Simulation summary

Within r²SCAN+U, orthorhombic Mn1 O4 Pt1 [No. 18] is found to have a lead of parallel spins over the best other order of -17 meV per magnetic atom.
triclinic Au5 Gd3 O12 [No. 2] was studied in r²SCAN (remark: the magnetic order is undecided), where its lead of parallel spins over the best other order equals -1 meV per magnetic atom.
monoclinic Nd3 Ni2 O9 Ta1 [No. 14] was studied in r²SCAN+U (remark: 4f moments left out), where its lead of parallel spins over the best other order equals -59 meV per magnetic atom.
triclinic Cr4 Ge1 O18 Ti5 [No. 1] was studied in r²SCAN+U (remark: the magnetic order is undecided), where its lead of parallel spins over the best other order equals -7 meV per magnetic atom.